DFT results

ZrTa3Nb4 [P4/mmm], Hf substituting for Zr, 1 in 4 by r2SCAN meta-GGA -> density of electronic states g(E) within roughly 0.4 eV on either side of the Fermi level 1.428 states/eV per atom